Calculations on beta2-ThNa2F6 with DFT (r2SCAN) yield a ΔEf of -3.85 eV/atom.
With DFT (r2SCAN), we obtain for Al2NiY (space group #63) a ΔEf of -0.68 eV/atom.
Calculations on MgLiH3 (space group #155) with DFT (r2SCAN) yield a ΔEf of -0.33 eV/atom.
In experiments on ZnCl2 (I-42d), the formation enthalpy is -415.3 kJ/mol (α, 298 K). With rev-vdW-DF2, we obtain for alpha-zinc dichloride a ΔEf of -1.28 eV/atom.